Simulation summary

formula & case & functional & remark & ¹⁷O C_Q [MHz] \\
\hline
InGaZnO$_4$ (amorphous) & O atom (bonded to 1 In and 2 Ga; 2.30 Å from the defect) at interstitial H (charge -1; as a hydroxyl; nearest metals Ga at 2.4 Å, Ga at 2.5 Å, Zn at 2.8 Å, Ga at 2.9 Å and Ga at 3.1 Å) & HSE06 on r2SCAN geometries & such values missed their lab check; a learned potential made the glass; metals trap two of the electrons, and in HSE06 such forms are almost never as stable as charge +1 & 4.60 \\